With r²SCAN with half a core hole, we obtain for an O atom (neighbours Ga at 1.81 Å (which has 4 O), Ga at 1.90 Å (4 O), In at 2.14 Å (6 O)) in amorphous InGaZnO4 of low density (5.53 g/cm³) (defect-free, quenched sample 1, 1 eV broadening, energy scale calibrated to ZnO's measured peak) (remark: not checked against measurements; a learned potential made the glass) an O K-edge σ_abs at peak 1 of 4 of 0.78 Mb, an O K-edge absorption cross section at the 2nd of 4 peaks of 1.32 Mb, a σ_abs at the 3rd of 4 O K-edge peaks of 1.07 Mb and a cross section at the 4th of 4 maxima in the O K-edge XANES of 0.41 Mb.